DFT results

Calculations on ZrRuSi in Imm2 with r²SCAN yield a theoretical density of 7.326 g/cm3, an average nearest-neighbor distance ⟨dNN⟩ of 2.530 Å, a lattice parameter a of 3.979 Å, a b lattice parameter of 6.997 Å, a cell parameter along the c axis of 7.178 Å and a shortest interatomic distance involving Ru of 2.357 Å.
With r2SCAN+D3(BJ), we obtain for CuAsS₄ in C2/m a theoretical density of 4.047 g/cm3, an average nearest-neighbor distance ⟨dNN⟩ of 2.316 Å, a lattice parameter a of 10.67 Å, a b lattice parameter of 3.414 Å, a cell parameter along the c axis of 6.211 Å and a β (conventional cell) of 104.7 deg.
With r²SCAN, we obtain for YVNi2Sn2 in R3m a theoretical density of 7.245 g/cm3, an average nearest-neighbor distance ⟨dNN⟩ of 2.485 Å, a lattice parameter a of 4.256 Å, a cell parameter along the c axis of 21.68 Å and a mean distance between the vanadium site and the 4 closest atoms of 2.532 Å.
With GGA-PBEsol, we obtain for Sc₂AuAl₃ in P3m1 a theoretical density of 5.659 g/cm3, an average nearest-neighbor distance ⟨dNN⟩ of 2.705 Å, a lattice parameter a of 4.458 Å, a cell parameter along the c axis of 6.270 Å and an average Al-site bond length (first coordination sphere) of 2.854 Å.
With r²SCAN, we obtain for Ga₇Ge₅ in Cm a theoretical density of 6.407 g/cm3, an average nearest-neighbor distance ⟨dNN⟩ of 2.637 Å, a lattice parameter a of 5.624 Å, a b lattice parameter of 5.274 Å, a cell parameter along the c axis of 15.08 Å and a β (conventional cell) of 99.48 deg.
Calculations on NdHgPO in R3̄m with GGA-PBEsol yield a theoretical density of 8.552 g/cm3, an average nearest-neighbor distance ⟨dNN⟩ of 2.372 Å, a lattice parameter a of 4.093 Å, a cell parameter along the c axis of 31.46 Å and a mean distance between the mercury site and the 4 closest atoms of 2.622 Å.
With r²SCAN, we obtain for Nb4Mo2Si3Ge in Imma a theoretical density of 7.697 g/cm3, an average nearest-neighbor distance ⟨dNN⟩ of 2.523 Å, a lattice parameter a of 7.096 Å, a b lattice parameter of 9.367 Å and a cell parameter along the c axis of 9.353 Å.
With GGA-PBEsol, we obtain for La₂Mn₃ZnSi₄ in P4̄m2 a theoretical density of 6.079 g/cm3, an average nearest-neighbor distance ⟨dNN⟩ of 2.554 Å, a lattice parameter a of 4.036 Å, a cell parameter along the c axis of 10.40 Å and a mean distance between the silicon site and the 5 closest atoms of 2.442 Å.
With r²SCAN, we obtain for LaGa₂Si₂ in P3̄m1 a theoretical density of 5.104 g/cm3, a lattice parameter a of 4.298 Å and a cell parameter along the c axis of 6.804 Å.
Calculations on MgZn₅Se₆ in P6̄2m with HSE yield a theoretical density of 4.886 g/cm3, an average nearest-neighbor distance ⟨dNN⟩ of 2.435 Å, a lattice parameter a of 7.339 Å, a cell parameter along the c axis of 6.011 Å and a mean distance between the zinc site and the 5 closest atoms of 2.662 Å.
Calculations on Hf₃TiSe₇Te in P3m1 with r2SCAN+rVV10 yield a theoretical density of 6.942 g/cm3, an average nearest-neighbor distance ⟨dNN⟩ of 2.655 Å, a lattice parameter a of 3.731 Å, a cell parameter along the c axis of 25.08 Å and a mean distance between the titanium site and the 6 closest atoms of 2.676 Å.
With HSE, we obtain for CdPb₃Se₂Te₂ in R3m a theoretical density of 7.916 g/cm3, an average nearest-neighbor distance ⟨dNN⟩ of 3.059 Å, a lattice parameter a of 4.402 Å, a cell parameter along the c axis of 43.01 Å and a mean distance between the cadmium site and the 6 closest atoms of 2.990 Å.